formula  symmetry  case  theory  density of states within about 0.2 eV of the Fermi level [states/eV per atom]
trigonal Ga2AlAsBi2  #156  lattice parameters set to Ga2AlAsSb2 values  AM05  0.079